DFT-PBEsol gives Si(Ru) in RuAl2 (I4/mmm, no. 139) (1/9 substitution) a theoretical gap between filled and empty levels of 0.000 eV.

DFT-HSE06 gives U3O8 (Cmcm) a theoretical gap between filled and empty levels of 2.224 eV and a largest spin moment on one atom of 0.868 μB.